Formula  Symmetry  Functional  States at Fermi level with spin-orbit coupling [per eV per atom]
RhPtBi4  P21/c  r²SCAN+rVV10  0.57